Computed values

DFT-PBEsol predicts that ilmenite-type ZnTiO3 (space group R-3) (+1% biaxial strain in the (0001) plane) has a strain energy of 2.387 meV per atom and a mean in-plane stress σ_∥ (positive = tensile) of 3.976 GPa. PET-OMAD-S+D3(BJ) (machine-learned potential) predicts that cubic Lu₃ScSb₄ (space group Pm3̄m, no. 221) (under uniaxial strain of +3% in the [111] direction) has a strain energy of -0.651 meV per atom and a σ_uniaxial (tensile > 0) of -0.245 GPa. MACE-MPA-0 (machine-learned potential) gives Ru2Ge3 (space group R-3c) (+0.5% biaxial strain in the (10-10) plane) a strain energy of 0.550 meV per atom and a mean in-plane stress σ_∥ (positive = tensile) of 1.044 GPa. PET-OMat-S (machine-learned potential) predicts that hexagonal Ta₂Cr₂AlC₃ (space group P6₃/mmc, no. 194) (-0.5% equibiaxial strain in (0001)) has a strain energy of 0.862 meV per atom and a mean in-plane stress σ_∥ (positive = tensile) of -2.396 GPa. DFT-r2SCAN gives monoclinic Cu2GeS3 (space group Cc) (+2.25% shear strain between [001] and [010]) a strain energy of 1.138 meV per atom and a τ of 0.885 GPa. DFT-PBEsol predicts that orthorhombic Sr₃GeO (space group Pnma, no. 62) (under uniaxial strain of -1.2% in the [010] direction) has a strain energy of 1.032 meV per atom and a σ_uniaxial (tensile > 0) of -1.074 GPa. rVV10 gives triclinic C₇H₉NO₂Se (space group P1, no. 1) (under uniaxial strain of +2.4% in the [001] direction) a strain energy of 0.537 meV per atom and a σ_uniaxial (tensile > 0) of 0.682 GPa. MACE-MPA-0 (machine-learned potential) gives trigonal FeCo₉Pt₂ (space group P3m1, no. 156) (+2% equibiaxial strain in (112̄0)) a strain energy of 10.58 meV per atom and a mean in-plane stress σ_∥ (positive = tensile) of 6.874 GPa. DFT-r2SCAN predicts that monoclinic IrRh₅Al₈ (space group P2/m, no. 10) (+1.5% equibiaxial strain in (001)) (remark: doubtful) has a strain energy of 5.986 meV per atom. CHGNet 0.3.0 (machine-learned potential) predicts that AuInS2 (space group P42/m) (+1% biaxial strain in the (001) plane, other dimensions held) has a strain energy of 0.191 meV per atom and a mean in-plane stress σ_∥ (positive = tensile) of 0.096 GPa. r2SCAN+rVV10 gives rhombohedral AgGaS₂ (space group R3̄m, no. 166) (+0.75% [112̄0]/[11̄00] shear strain) a strain energy of 0.129 meV per atom and a τ of 0.274 GPa. PET-OMat-S+D3(BJ) (machine-learned potential) gives rhombohedral BiZnPTe (space group R3̄m, no. 166) (+1% equibiaxial strain in (0001)) a strain energy of 1.327 meV per atom and a mean in-plane stress σ_∥ (positive = tensile) of 0.728 GPa. DFT-PBEsol predicts that SiN2 (space group Pa-3) (-1.2% uniaxial strain along [001]) has a strain energy of 2.483 meV per atom and a σ_uniaxial (tensile > 0) of -9.004 GPa. MACE-MPA-0 (machine-learned potential) predicts that tetragonal Zr₅Cu₃ (space group P4/mmm, no. 123) (+1.5% equibiaxial strain in (001)) has a strain energy of 2.613 meV per atom and a mean in-plane stress σ_∥ (positive = tensile) of 1.531 GPa. rev-vdW-DF2 gives trigonal Ge₂Sb₂Se₅ (space group P3̄m1, no. 164) (under uniaxial strain of +0.5% in the [11̄00] direction) a strain energy of 0.134 meV per atom and a σ_uniaxial (tensile > 0) of 0.301 GPa. DFT-PBEsol gives La4N2O3 (space group C2/m) (+2.4% biaxial strain in the (001) plane) a strain energy of 8.982 meV per atom and a mean in-plane stress σ_∥ (positive = tensile) of 3.222 GPa. PET-OMAD-S (machine-learned potential) predicts that orthorhombic Sn₃S (space group Pmm2, no. 25) (+1% equibiaxial strain in (001)) has a strain energy of 1.510 meV per atom and a mean in-plane stress σ_∥ (positive = tensile) of 0.935 GPa. SevenNet-0 (machine-learned potential) predicts that rhombohedral Sn₂SiGe₂ (space group R3m, no. 160) (+2.4% equibiaxial strain in (0001)) has a strain energy of 5.892 meV per atom and a mean in-plane stress σ_∥ (positive = tensile) of 1.468 GPa. MS2 predicts that cubic Tl₂SnCl₆ (space group Fm3̄m, no. 225) (+1.5% equibiaxial strain in (001)) has a strain energy of 0.758 meV per atom and a mean in-plane stress σ_∥ (positive = tensile) of 0.325 GPa. rMS-RPBEl gives TaNi4Al5 (space group P4/mmm) (+1.5% biaxial strain in the (001) plane) (remark: doubtful) a strain energy of 3.405 meV per atom. PET-MAD-S 1.6 (machine-learned potential) gives monoclinic Cd₂Zr₃O₈ (space group C2/m, no. 12) (+0.5% equibiaxial strain in (010)) a strain energy of 0.445 meV per atom and a mean in-plane stress σ_∥ (positive = tensile) of 1.037 GPa. r2SCAN+D3(BJ) predicts that trigonal Cd₂Al₂Se₃Te₂ (space group P3̄m1, no. 164) (-3% equibiaxial strain in (0001)) has a strain energy of 17.11 meV per atom and a mean in-plane stress σ_∥ (positive = tensile) of -3.400 GPa. MACE-MPA-0 (machine-learned potential) gives Mo2RhNi (space group Pmmn) (+2.25% biaxial strain in the (001) plane, other dimensions held) a strain energy of 24.64 meV per atom and a mean in-plane stress σ_∥ (positive = tensile) of 11.69 GPa. PET-MAD-S 1.6 (machine-learned potential) predicts that stannite-type Cu₂HgSiTe₄ (under uniaxial strain of +2% in the [100] direction) has a strain energy of 1.271 meV per atom and a σ_uniaxial (tensile > 0) of 0.739 GPa.